First-principles data

TaRuNiAl in F-43m
functional: DFT (r2SCAN)
remark: doubtful: the average over energy may be far from the value at the Fermi level itself, and can even change the other way
density of states within about 0.2 eV of the Fermi level: 0.768 states/eV per atom

InHf2C in #160
functional: hybrid DFT (HSE06)
density of states within about 0.2 eV of the Fermi level: 0.183 states/eV per atom
mean Fermi velocity: 7.678 10⁵ m/s

FeVSb in #194, +1.5% uniaxial strain parallel to [1-100]
functional: WC
density of states within about 0.2 eV of the Fermi level: 1.420 states/eV per atom

In4N2PAs in R3m
functional: hybrid DFT (HSE06)
density of states within about 0.2 eV of the Fermi level: 0.083 states/eV per atom

Zn2AuAgZr2 in #187
functional: DFT (PBEsol)
density of states within about 0.2 eV of the Fermi level: 0.538 states/eV per atom
shear modulus (Hill average): 54.06 GPa
Young's modulus (Hill average): 142.0 GPa
elastic constant C11: 247.3 GPa
elastic constant C12: 93.21 GPa
elastic constant C13: 76.82 GPa

Cu3TaTi4 in #123
functional: hybrid DFT (HSE06)
remark: doubtful: it relaxed to a cell whose proportions differ from the given one's by over 8%
density of states within about 0.2 eV of the Fermi level: 0.906 states/eV per atom

BiHfMg in #129
functional: r2SCAN+SOC
density of states within about 0.2 eV of the Fermi level: 0.358 states/eV per atom

ordered AuTe0.5S0.5 in #36
functional: DFT (PBEsol)
density of states within about 0.2 eV of the Fermi level: 0.264 states/eV per atom

PtV2 in #69
functional: DFT (PBEsol)
density of states within about 0.2 eV of the Fermi level: 1.177 states/eV per atom
mean Fermi velocity: 2.832 10⁵ m/s

CuNiTi4 in #123
functional: WC
density of states within about 0.2 eV of the Fermi level: 0.654 states/eV per atom

LaFe2Si2 in I4/mmm
functional: AM05+SOC
density of states within about 0.2 eV of the Fermi level: 0.662 states/eV per atom

BaGe2Si2 in P-3m1
functional: SCAN+rVV10
density of states within about 0.2 eV of the Fermi level: 0.248 states/eV per atom

PtRuHfSc in #216, at the lattice parameters of ScHfRuCo
functional: WC
density of states within about 0.2 eV of the Fermi level: 0.694 states/eV per atom
mean Fermi velocity: 4.733 10⁵ m/s

Al4Zn3La2Mg in #115
functional: DFT (r2SCAN)
density of states within about 0.2 eV of the Fermi level: 0.294 states/eV per atom

AgCa in #63, at the lattice parameters of YAg
functional: AM05
density of states within about 0.2 eV of the Fermi level: 0.550 states/eV per atom
mean Fermi velocity: 5.466 10⁵ m/s

Sn2Si7C in #160, -0.75% (0001) biaxial strain
functional: DFT-LDA
density of states within about 0.2 eV of the Fermi level: 0.118 states/eV per atom
energy relative to the unstrained cell: 1.334 meV/atom
mean in-plane stress, positive in tension: -1.397 GPa

gamma-MoC in P-6m2, -1% biaxial strain in the (0001) plane
functional: AM05
density of states within about 0.2 eV of the Fermi level: 0.206 states/eV per atom
mean Fermi velocity: 5.754 10⁵ m/s
energy relative to the unstrained cell: 5.479 meV/atom
mean in-plane stress, positive in tension: -8.418 GPa

ZnIr3Sc2 in #164
functional: rev-vdW-DF2
density of states within about 0.2 eV of the Fermi level: 0.326 states/eV per atom

Ta3TiC2 in #156
functional: DFT (r2SCAN)
density of states within about 0.2 eV of the Fermi level: 0.536 states/eV per atom
Drude plasma energy (mean over directions): 3.425 eV
Drude plasma energy (in the basal plane): 3.359 eV
Drude plasma energy (along c): 3.555 eV
resistivity times mean free path, ρλ (mean over directions): 13.70 10⁻¹⁶ Ω m²
resistivity times mean free path, ρλ (in the basal plane): 14.74 10⁻¹⁶ Ω m²

W2TaTi in #216
functional: DFT-LDA
density of states within about 0.2 eV of the Fermi level: 1.117 states/eV per atom
mean Fermi velocity: 5.341 10⁵ m/s

CuCoZr4 in #65
functional: HISS
density of states within about 0.2 eV of the Fermi level: 0.411 states/eV per atom

MnFe3Ni2Ge2 in Fmmm
functional: hybrid DFT (HSE06)
density of states within about 0.2 eV of the Fermi level: 0.302 states/eV per atom
spin polarisation near the Fermi level: -4.89 %
largest spin moment on one atom: 3.922 μB

TiNbAs in P4/nmm, on the lattice of ScNbAs
functional: DFT (PBEsol)
density of states within about 0.2 eV of the Fermi level: 0.769 states/eV per atom
Drude plasma energy (mean over directions): 3.635 eV
Drude plasma energy (in the basal plane): 4.091 eV
Drude plasma energy (along c): 2.480 eV
resistivity times mean free path, ρλ (mean over directions): 15.01 10⁻¹⁶ Ω m²
resistivity times mean free path, ρλ (in the basal plane): 12.94 10⁻¹⁶ Ω m²

Cr2NbC2N in #38
functional: DFT (r2SCAN)
density of states within about 0.2 eV of the Fermi level: 0.277 states/eV per atom
shear modulus (Hill average): 219.7 GPa
Young's modulus (Hill average): 540.3 GPa
Poisson's ratio (Hill average): 0.230
longitudinal speed of sound in a polycrystal: 9.401 km/s
transverse speed of sound in a polycrystal: 5.569 km/s